Computed values

tetragonal WGeSi (I4mm, #107), (1 1 0) surface plane, t_film = 6.9 Å / PBEsol / mean distance to the closest neighbouring atom 2.541 Å / z_max − z_min of the slab's atomic positions 5.014 Å / shortest interatomic distance 2.485 Å